Calculated properties

1. amorphous InGaZnO4 of low density (4.75 g/cm³), In atom (neighbours O at 2.04, 2.06, 2.07 and 2.09 Å; nearest metal In at 3.04 Å; 2.32 Å from the defect) at an O vacancy (charge +1; the missing O was bonded to 2 In and 1 Ga; nearest metals Ga at 1.8 Å, In at 2.3 Å, In at 2.6 Å, Zn at 2.7 Å and Ga at 3.1 Å): LAK on r2SCAN geometries (remark: a learned potential made the glass; this form is never the stable one in HSE06) s-channel spin population in the atom's projector augmented-wave sphere 0.006 electrons, p contribution to the atom's net spin in its projector augmented-wave (PAW) sphere 0.005 electrons, net spin of d character in the atom's projector augmented-wave sphere 0.006 electrons
2. amorphous-phase Ga₂O₃, H atom (neighbours Ga at 1.52 Å (which has 4 O); nearest O at 2.35 and 2.52 Å) at an O vacancy holding one H (charge 0; as H on metal; the missing O was bonded to 3 Ga; nearest metals Ga at 1.8 Å, Ga at 1.8 Å, Ga at 2.5 Å, Ga at 3.1 Å and Ga at 3.4 Å): HSE06 on r2SCAN geometries (remark: a learned potential made the glass; this form is never the stable one in HSE06) s-channel spin population in the atom's projector augmented-wave sphere 0.007 electrons
3. amorphous Ga-Zn oxide (Ga:Zn = 1:1), O atom (neighbours Ga at 1.85 Å (which has 4 O), Zn at 1.87 Å (4 O), Zn at 1.94 Å (4 O); 2.51 Å from the defect) at interstitial H (charge 0; as H on metal; nearest metals Zn at 1.8 Å, Zn at 1.9 Å, Zn at 3.0 Å, Ga at 3.2 Å and Zn at 3.3 Å): DFT (r2SCAN) (remark: a learned potential made the glass; the structure isn't a minimum in HSE06; this form is never the stable one in HSE06) s-channel spin population in the atom's projector augmented-wave sphere 0.004 electrons, p contribution to the atom's net spin in its projector augmented-wave (PAW) sphere 0.102 electrons
4. amorphous In-Ga-Zn oxide (In:Ga:Zn = 1:2:1), Ga atom (neighbours O at 1.82, 1.89, 1.90 and 1.92 Å; nearest metal Zn at 3.03 Å; 4.65 Å from the defect) at an O vacancy (charge +1; the missing O was bonded to 2 Ga and 1 Zn; nearest metals Ga at 1.6 Å, Zn at 2.6 Å, Ga at 2.7 Å, Ga at 2.9 Å and Ga at 3.1 Å): DFT (r2SCAN) (remark: a learned potential made the glass; this form is never the stable one in HSE06) s-channel spin population in the atom's projector augmented-wave sphere 0.005 electrons, p contribution to the atom's net spin in its projector augmented-wave (PAW) sphere 0.004 electrons, net spin of d character in the atom's projector augmented-wave sphere 0.002 electrons
5. amorphous In-Ga-Zn oxide (In:Ga:Zn = 3:1:2), O atom (neighbours Zn at 2.06 Å (which has 4 O), In at 2.09 Å (6 O), In at 2.12 Å (5 O); 2.38 Å from the defect) at interstitial H (charge 0; as H on metal; nearest metals Zn at 1.7 Å, Zn at 1.9 Å, Zn at 2.7 Å, In at 3.0 Å and Zn at 3.1 Å): HSE06 on r2SCAN geometries (remark: a learned potential made the glass; the structure isn't a minimum in HSE06; this form is never the stable one in HSE06) s-channel spin population in the atom's projector augmented-wave sphere 0.007 electrons, p contribution to the atom's net spin in its projector augmented-wave (PAW) sphere 0.115 electrons
6. non-crystalline In–Ga–Zn oxide with [In]:[Ga]:[Zn] = 1:1:2, O atom (neighbours In at 2.03 Å (which has 5 O), In at 2.06 Å (4 O), Zn at 2.06 Å (5 O); 3.49 Å from the defect) at an O vacancy holding one H (charge 0; as H on metal; the missing O was bonded to 1 In and 2 Zn; nearest metals Zn at 1.8 Å, Zn at 2.2 Å, Zn at 2.8 Å, In at 3.0 Å and Zn at 3.3 Å): HSE06 on r2SCAN geometries (remark: a learned potential made the glass; it may ionize in a larger cell; this form is never the stable one in HSE06) s-channel spin population in the atom's projector augmented-wave sphere 0.009 electrons, p contribution to the atom's net spin in its projector augmented-wave (PAW) sphere 0.086 electrons
7. amorphous In-Ga-Zn oxide (In:Ga:Zn = 10:1:1), In atom (neighbours O at 2.14, 2.16, 2.17, 2.18, 2.18 and 2.39 Å; nearest metal Ga at 3.02 Å; 5.08 Å from the defect) at an O vacancy (charge +1; the missing O was bonded to 3 In; nearest metals In at 1.7 Å, In at 2.2 Å, In at 2.3 Å, In at 3.2 Å and In at 3.6 Å): DFT (r2SCAN) (remark: a learned potential made the glass; this form is never the stable one in HSE06) s-channel spin population in the atom's projector augmented-wave sphere 0.002 electrons, p contribution to the atom's net spin in its projector augmented-wave (PAW) sphere 0.001 electrons, net spin of d character in the atom's projector augmented-wave sphere 0.001 electrons
8. amorphous gallium zinc oxide with an atomic Ga:Zn ratio of 2:1, O atom (neighbours Ga at 1.81 Å (which has 4 O), Ga at 1.86 Å (3 O), Zn at 1.98 Å (5 O); 2.92 Å from the defect) at an O vacancy (charge +1; the missing O was bonded to 2 Ga and 2 Zn; nearest metals Ga at 1.8 Å, Zn at 2.1 Å, Ga at 2.4 Å, Zn at 2.5 Å and Ga at 3.4 Å): LAK on r2SCAN geometries (remark: a learned potential made the glass; this form is never the stable one in HSE06) s-channel spin population in the atom's projector augmented-wave sphere 0.006 electrons, p contribution to the atom's net spin in its projector augmented-wave (PAW) sphere 0.052 electrons
9. amorphous gallium zinc oxide with an atomic Ga:Zn ratio of 5:1, Ga atom (neighbours O at 1.82, 1.84 and 1.86 Å; nearest metal Ga at 2.77 Å; 1.89 Å from the defect) at an O vacancy (charge +1; the missing O was bonded to 2 Ga and 1 Zn; nearest metals Ga at 1.9 Å, Ga at 1.9 Å, Zn at 2.6 Å, Ga at 3.1 Å and Ga at 3.3 Å): HSE06 on r2SCAN geometries (remark: a learned potential made the glass; this form is never the stable one in HSE06) s-channel spin population in the atom's projector augmented-wave sphere 0.043 electrons, p contribution to the atom's net spin in its projector augmented-wave (PAW) sphere 0.081 electrons, net spin of d character in the atom's projector augmented-wave sphere 0.020 electrons
10. amorphous gallium zinc oxide with an atomic Ga:Zn ratio of 1:2, Zn atom (neighbours O at 1.94, 2.01, 2.03 and 2.08 Å; H at 1.73 Å; nearest metal Ga at 2.72 Å; 1.73 Å from the defect) at interstitial H (charge 0; as H on metal; nearest metals Zn at 1.7 Å, Zn at 1.9 Å, Zn at 2.9 Å, Zn at 3.0 Å and Ga at 3.1 Å): HSE06 on r2SCAN geometries (remark: a learned potential made the glass; this form is never the stable one in HSE06) s-channel spin population in the atom's projector augmented-wave sphere -0.013 electrons, p contribution to the atom's net spin in its projector augmented-wave (PAW) sphere 0.002 electrons, net spin of d character in the atom's projector augmented-wave sphere 0.084 electrons
11. amorphous gallium zinc oxide with an atomic Ga:Zn ratio of 1:5, Zn atom (neighbours O at 1.96, 2.03 and 2.06 Å; nearest metal Zn at 2.55 Å; 4.14 Å from the defect) at an O vacancy holding one H (charge 0; as H on metal; the missing O was bonded to 1 Ga and 2 Zn; nearest metals Ga at 1.6 Å, Zn at 2.1 Å, Zn at 2.9 Å, Zn at 3.1 Å and Zn at 3.5 Å): HSE06 on r2SCAN geometries (remark: a learned potential made the glass; this form is never the stable one in HSE06) s-channel spin population in the atom's projector augmented-wave sphere 0.063 electrons, p contribution to the atom's net spin in its projector augmented-wave (PAW) sphere 0.056 electrons, net spin of d character in the atom's projector augmented-wave sphere 0.012 electrons
12. amorphous In-Ga oxide (In:Ga = 1:1), H atom (neighbours In at 1.77 Å (which has 4 O), In at 1.91 Å (5 O); nearest O at 2.34 and 2.67 Å) at an O vacancy holding one H (charge 0; as H on metal; the missing O was bonded to 3 In and 1 Ga; nearest metals In at 1.6 Å, Ga at 2.2 Å, In at 2.3 Å, In at 3.3 Å and Ga at 3.6 Å): DFT (r2SCAN) (remark: a learned potential made the glass; this form is never the stable one in HSE06) s-channel spin population in the atom's projector augmented-wave sphere 0.004 electrons
13. non-crystalline In–Ga–Zn oxide with [In]:[Ga]:[Zn] = 1:1:4, Zn atom (neighbours O at 1.95, 2.10, 2.15, 2.16 and 2.19 Å; nearest metal Zn at 2.67 Å; 4.4 Å from the defect) at interstitial H (charge 0; as H on metal; nearest metals Zn at 1.7 Å, Zn at 1.7 Å, Zn at 3.3 Å, Ga at 3.4 Å and In at 3.5 Å): LAK on r2SCAN geometries (remark: a learned potential made the glass; the structure isn't a minimum in HSE06; this form is never the stable one in HSE06) s-channel spin population in the atom's projector augmented-wave sphere -0.003 electrons, p contribution to the atom's net spin in its projector augmented-wave (PAW) sphere -0.002 electrons, net spin of d character in the atom's projector augmented-wave sphere 0.009 electrons
14. amorphous In-Zn oxide (In:Zn = 1:1), O atom (neighbours Zn at 1.92 Å (which has 4 O), Zn at 1.97 Å (4 O), In at 2.09 Å (5 O), Zn at 2.19 Å (5 O); 2.55 Å from the defect) at interstitial H (charge 0; as H on metal; nearest metals Zn at 1.7 Å, Zn at 1.8 Å, In at 2.4 Å, Zn at 3.2 Å and In at 3.3 Å): LAK on r2SCAN geometries (remark: a learned potential made the glass; the structure isn't a minimum in HSE06; this form is never the stable one in HSE06) s-channel spin population in the atom's projector augmented-wave sphere 0.003 electrons, p contribution to the atom's net spin in its projector augmented-wave (PAW) sphere 0.139 electrons
15. amorphous In-Zn oxide (In:Zn = 1:2), O atom (neighbours Zn at 2.00 Å (which has 4 O), Zn at 2.07 Å (4 O), In at 2.13 Å (3 O), In at 2.22 Å (5 O); 5.96 Å from the defect) at an O vacancy holding one H (charge 0; as H on metal; the missing O was bonded to 4 Zn; nearest metals Zn at 1.7 Å, Zn at 1.8 Å, Zn at 2.3 Å, Zn at 3.2 Å and Zn at 3.4 Å): DFT (r2SCAN) (remark: a learned potential made the glass; this form is never the stable one in HSE06) s-channel spin population in the atom's projector augmented-wave sphere 0.005 electrons, p contribution to the atom's net spin in its projector augmented-wave (PAW) sphere 0.060 electrons
16. amorphous indium zinc oxide with an atomic In:Zn ratio of 1:3, Zn atom (neighbours O at 1.90, 2.06, 2.09 and 2.10 Å; H at 1.72 Å; nearest metal Zn at 2.86 Å; 1.72 Å from the defect) at interstitial H (charge 0; as H on metal; nearest metals Zn at 1.7 Å, Zn at 2.0 Å, Zn at 2.0 Å, Zn at 2.7 Å and Zn at 3.1 Å): HSE06 on r2SCAN geometries (remark: a learned potential made the glass; the structure isn't a minimum in HSE06; this form is never the stable one in HSE06) s-channel spin population in the atom's projector augmented-wave sphere 0.008 electrons, p contribution to the atom's net spin in its projector augmented-wave (PAW) sphere 0.009 electrons, net spin of d character in the atom's projector augmented-wave sphere 0.055 electrons